Simulation summary

W on In's site with added H near the interface of amorphous HfO2 on amorphous In3GaZn2O8, 3.0 Å into the amorphous In3GaZn2O8 from interface 1 / r²SCAN (remark: one site in one model; one charge is only metastable; the glass itself may hold the carrier; the passivant doesn't stay bonded at the defect; the same calculation in HSE06 missed its lab check) / transition level above valence band of amorphous In3GaZn2O8 (+4/+3): 1.49 eV / transition level above valence band of amorphous In3GaZn2O8 (+3/+2): 1.57 eV / transition level above valence band of amorphous In3GaZn2O8 (+3/+1): 1.54 eV
O-vacancy defect near the interface of an amorphous Al2O3 film on amorphous In3GaZn2O8, 2.8 Å into the amorphous In3GaZn2O8 from interface 2, at a site bonded to 1 Ga + 1 In + 1 Zn / HSE06 (remark: one site in one model; one charge is only metastable; the glass itself may hold the carrier; includes a wider rearrangement of the stack; not converged with the cell's size; a lower structure may be missing; this method missed its lab check) / transition level above valence band of amorphous In3GaZn2O8 (+2/+1): 3.09 eV / transition level below conduction band of amorphous In3GaZn2O8 (+2/+1): -0.83 eV / transition level above valence band of amorphous Al2O3 (+2/+1): 3.58 eV / transition level below conduction band of amorphous Al2O3 (+2/+1): 1.86 eV / transition level above valence band of amorphous In3GaZn2O8 (+2/0): 2.62 eV / transition level below conduction band of amorphous In3GaZn2O8 (+2/0): -0.35 eV